- hexagonal Zr₅Os₃N (P6₃/mcm): a learned potential, quasi-harmonic to first order, on a structure that the potential relaxed and DFT didn't mean linear thermal expansion at 300 K by a learned potential 7.7 10⁻⁶/K, mean linear thermal expansion from 300 to 1000 K by a learned potential 8.1 10⁻⁶/K, mean Grüneisen parameter at 300 K by a learned potential 2.00, thermal pressure coefficient at 300 K by a learned potential 4.49 MPa/K, thermal expansion along a at 300 K by a learned potential 8.2 10⁻⁶/K, thermal expansion along b at 300 K by a learned potential 8.2 10⁻⁶/K
- Mg2Rh2Ge (P4/mbm): a learned potential, quasi-harmonic to first order, on a structure that the potential relaxed and DFT didn't mean linear thermal expansion at 300 K by a learned potential 8.7 10⁻⁶/K, mean linear thermal expansion from 300 to 1000 K by a learned potential 9.4 10⁻⁶/K, mean Grüneisen parameter at 300 K by a learned potential 1.25, thermal pressure coefficient at 300 K by a learned potential 2.94 MPa/K, thermal expansion along a at 300 K by a learned potential 6.7 10⁻⁶/K, thermal expansion along b at 300 K by a learned potential 6.7 10⁻⁶/K
- cubic LiMg (Pm-3m): PET-OMAD, quasi-harmonic to first order, on a structure that the potential relaxed and DFT didn't mean linear thermal expansion at 300 K by a learned potential 34.2 10⁻⁶/K, mean Grüneisen parameter at 300 K by a learned potential 1.32, thermal pressure coefficient at 300 K by a learned potential 2.46 MPa/K, thermal expansion along a at 300 K by a learned potential 34.2 10⁻⁶/K, thermal expansion along b at 300 K by a learned potential 34.2 10⁻⁶/K, thermal expansion along c at 300 K by a learned potential 34.2 10⁻⁶/K
- Ba2Ag3Ge5 (P-4m2): a learned potential, quasi-harmonic to first order, on a structure that the potential relaxed and DFT didn't mean linear thermal expansion at 300 K by a learned potential 17.0 10⁻⁶/K, mean Grüneisen parameter at 300 K by a learned potential 1.81, thermal pressure coefficient at 300 K by a learned potential 3.23 MPa/K, thermal expansion along a at 300 K by a learned potential 20.3 10⁻⁶/K, thermal expansion along b at 300 K by a learned potential 20.3 10⁻⁶/K, thermal expansion along c at 300 K by a learned potential 10.5 10⁻⁶/K
- monoclinic MoZn₉ (C2/m): a learned potential, quasi-harmonic to first order, on a structure that the potential relaxed and DFT didn't mean linear thermal expansion at 300 K by a learned potential 17.9 10⁻⁶/K, mean linear thermal expansion from 300 to 1000 K by a learned potential 18.4 10⁻⁶/K, mean Grüneisen parameter at 300 K by a learned potential 1.93, thermal pressure coefficient at 300 K by a learned potential 5.22 MPa/K
- Sr3HfBi5 (P63/mcm): a learned potential, quasi-harmonic to first order, on a structure that the potential relaxed and DFT didn't mean linear thermal expansion at 300 K by a learned potential 20.1 10⁻⁶/K, mean Grüneisen parameter at 300 K by a learned potential 1.85, thermal pressure coefficient at 300 K by a learned potential 2.40 MPa/K, thermal expansion along a at 300 K by a learned potential 19.4 10⁻⁶/K, thermal expansion along b at 300 K by a learned potential 19.4 10⁻⁶/K, thermal expansion along c at 300 K by a learned potential 21.5 10⁻⁶/K
- hexagonal HfZr₅ (P-62m): a learned potential, quasi-harmonic to first order, on a structure that the potential relaxed and DFT didn't mean linear thermal expansion at 300 K by a learned potential 6.2 10⁻⁶/K, mean linear thermal expansion from 300 to 1000 K by a learned potential 6.4 10⁻⁶/K, mean Grüneisen parameter at 300 K by a learned potential 1.07, thermal pressure coefficient at 300 K by a learned potential 1.86 MPa/K, thermal expansion along a at 300 K by a learned potential 4.8 10⁻⁶/K, thermal expansion along b at 300 K by a learned potential 4.8 10⁻⁶/K